compound, space group, system, method, computed band gap [eV]
Al3NiTa2, P6_3/mmc, at 5 gigapascals, PBEsol, 0.00
CdZn2S3, R3m, -, HSE06, 2.75